First-principles data

Within revTPSS, a neutral S vacancy in tetragonal SiS2 (I-42d) (24-atom cell, Si-rich) (remark: doubtful: it includes the strain energy of another functional's geometry) is found to have a formation energy of 1.35 eV.
Within PBEsol, a neutral O vacancy (next to 1 Cd and 3 Zn) in CdZnO2 (P3m1) (32-atom cell, from the pure elements) is found to have a formation energy of 3.31 eV.
The point defect Rh_Li^0 in Li2RhPtGa4 (#166) (pure-element reservoirs, 32-atom supercell) was studied in PET-OMat-S (machine-learned potential), where its formation energy equals -0.15 eV.
Within PBEsol, the point defect Mo_Se^0 (4-fold site) in lacunar spinel Mo4GaSe8 (pure-element reservoirs, 26-atom supercell) is found to have a formation energy of 3.96 eV.